Simulation summary

Task: estimate the LAK result for AlPdCa in #57 (r²SCAN geometry, c < a < b setting).
Answer: ⟨vF⟩ 6.22 ×10⁵ m/s

Task: estimate the LAK result for Sr2LiGe3 in #58 (r²SCAN geometry, c < a < b setting).
Answer: ⟨vF⟩ 5.72 ×10⁵ m/s

Task: estimate the r2SCAN + SOC result for AlPt2 in #51 (r2SCAN-relaxed structure, b < c < a).
Answer: ⟨vF⟩ 2.86 ×10⁵ m/s

Q: What does DFT-HSE06 give for Ni2In-type AlZr2 (r2SCAN lattice parameters and atomic positions)?
A: The ⟨vF⟩ is 4.49 ×10⁵ m/s.

Q: What does DFT-HSE06 give for In5IrLa in #123 (r2SCAN lattice parameters and atomic positions)?
A: The ⟨vF⟩ is 9.40 ×10⁵ m/s.

Q: What does DFT-PBEsol give for AuBa in #62 (r2SCAN-relaxed structure, b < c < a)?
A: The ⟨vF⟩ is 4.37 ×10⁵ m/s.

Q: What does DFT-r2SCAN give for SnAuLi2 in #216 (r2SCAN lattice parameters and atomic positions)?
A: The ⟨vF⟩ is 11.4 ×10⁵ m/s.

Task: estimate the LAK result for CaCuBi in P63/mmc (r2SCAN structure) (remark: without dispersion, so weakly bound layers or chains may lie too far apart; its Fermi surface is small, so slight doping could change this greatly; it has a gap, or nearly one, in some functional, so may be no metal).
Answer: ⟨vF⟩ 4.17 ×10⁵ m/s

Task: estimate the DFT-r2SCAN result for AuMg3 in #165 (r2SCAN lattice parameters and atomic positions).
Answer: ⟨vF⟩ 9.65 ×10⁵ m/s

Q: What does DFT-PBEsol give for CuBaAs in #194 (r2SCAN lattice parameters and atomic positions) (remark: without dispersion, so weakly bound layers or chains may lie too far apart; it has a gap, or nearly one, in some functional, so may be no metal)?
A: The ⟨vF⟩ is 4.23 ×10⁵ m/s.

Q: What does DFT-HSE06 give for Pd2BaSb2 in #129 (r2SCAN lattice parameters and atomic positions)?
A: The ⟨vF⟩ is 6.72 ×10⁵ m/s.

Q: What does r2SCAN + SOC give for PuNi3-type Ir3Y (r2SCAN lattice parameters and atomic positions)?
A: The ⟨vF⟩ is 2.13 ×10⁵ m/s.

Q: What does LAK give for AuLi3 in #225 (r2SCAN lattice parameters and atomic positions) (remark: the lattice has imaginary phonons at 295 K in one or more functionals)?
A: The ⟨vF⟩ is 9.53 ×10⁵ m/s.

Q: What does LAK give for PbPdY in #189 (r2SCAN lattice parameters and atomic positions)?
A: The ⟨vF⟩ is 5.28 ×10⁵ m/s.

Task: estimate the DFT-r2SCAN result for Al2SrSi2 in #164 (r2SCAN lattice parameters and atomic positions).
Answer: ⟨vF⟩ 4.11 ×10⁵ m/s

Task: estimate the LAK result for ZrSb in #198 (r2SCAN lattice parameters and atomic positions).
Answer: ⟨vF⟩ 5.83 ×10⁵ m/s

Q: What does r2SCAN + SOC give for Rh2YGe2 in #139 (r2SCAN lattice parameters and atomic positions)?
A: The ⟨vF⟩ is 5.54 ×10⁵ m/s.

Task: estimate the LAK result for In2IrBa in #63 (geometry optimized at the r²SCAN level, axis convention a < c < b).
Answer: ⟨vF⟩ 5.74 ×10⁵ m/s

Q: What does r2SCAN + SOC give for Mg2BaSi2 in #139 (r2SCAN lattice parameters and atomic positions)?
A: The ⟨vF⟩ is 5.09 ×10⁵ m/s.

Task: estimate the DFT-HSE06 result for shandite-type Pb2Rh3S2 (r2SCAN lattice parameters and atomic positions).
Answer: ⟨vF⟩ 3.75 ×10⁵ m/s

Task: estimate the DFT-HSE06 result for Ga3Au6Sr2 in #167 (r2SCAN lattice parameters and atomic positions).
Answer: ⟨vF⟩ 7.29 ×10⁵ m/s

Task: estimate the DFT-PBEsol result for PbRh in #191 (r2SCAN lattice parameters and atomic positions).
Answer: ⟨vF⟩ 7.82 ×10⁵ m/s

Q: What does LAK give for Ga2Rh3La in #191 (r2SCAN lattice parameters and atomic positions)?
A: The ⟨vF⟩ is 6.69 ×10⁵ m/s.

Q: What does DFT-PBEsol give for BaSn in Cmcm (r2SCAN structure, axes c < a < b)?
A: The ⟨vF⟩ is 4.37 ×10⁵ m/s.

Q: What does DFT-PBEsol give for Rh6MgP4 in #187 (r2SCAN lattice parameters and atomic positions)?
A: The ⟨vF⟩ is 3.16 ×10⁵ m/s.

Q: What does r2SCAN + SOC give for NiZr4P in #124 (r2SCAN lattice parameters and atomic positions)?
A: The ⟨vF⟩ is 2.77 ×10⁵ m/s.

Q: What does DFT-r2SCAN give for NiZnSb in F-43m (r2SCAN structure)?
A: The ⟨vF⟩ is 9.21 ×10⁵ m/s.

Task: estimate the LAK result for Heusler InCu2Sc (r2SCAN lattice parameters and atomic positions).
Answer: ⟨vF⟩ 6.76 ×10⁵ m/s

Q: What does DFT-r2SCAN give for Al3Pd2La in #191 (r2SCAN lattice parameters and atomic positions)?
A: The ⟨vF⟩ is 7.50 ×10⁵ m/s.

Q: What does DFT-PBEsol give for CsCl-type LuPd in Pm-3m (r2SCAN structure)?
A: The ⟨vF⟩ is 8.19 ×10⁵ m/s.

Q: What does DFT-r2SCAN give for B33 NiZr (geometry optimized at the r²SCAN level, axis convention a < c < b) (remark: the lattice has imaginary phonons at 295 K in one or more functionals)?
A: The ⟨vF⟩ is 4.43 ×10⁵ m/s.

Task: estimate the r2SCAN + SOC result for Ga3Pt2 in #164 (r2SCAN lattice parameters and atomic positions).
Answer: ⟨vF⟩ 8.98 ×10⁵ m/s